Simulation summary

HSE06 predicts that monoclinic In6PSb5 (100) (space group C2, No. 5) (t_film = 13.6 Å) has an ionization energy of 4.93 eV.

HSEsol predicts that a (110) film of TiAuZn2 (about 9 Å thick, with Ag for the outermost Zn) has a work function φ of 4.59 eV.

r2SCAN+rVV10 gives tetragonal FeIr2Rh (space group I4/mmm, No. 139) an electronic DOS in a window of about ±0.2 eV centered on the Fermi energy of 0.734 states/eV per atom, a mean Fermi speed of 4.443 10⁵ m/s, a spin polarization ratio near the Fermi energy of -11.24 % and a highest spin moment of any atom of 3.196 μB.

HSE06 predicts that a thin (100)-oriented layer of BaPdInSn2 (roughly 10 angstroms thick, using the ordered phase's crystallographic axes) has a calculated bandgap of 0.00 eV.